Formula & Space group & System & Method & Result \\
\hline
rhombohedral CdHgTe$_2$ & No. 160 & gold substituting for mercury, 1-in-7 replacement & GGA-PBE & lattice constant a 4.669 Å; lattice constant c 22.95 Å; mean distance from the doped site to its 4 nearest neighbours 2.747 Å; change in volume per atom -1.369 % \\
orthorhombic CuIn$_4$ & No. 68 & - & PET-MAD-S 1.6 (machine-learned potential) & bulk modulus 40 GPa \\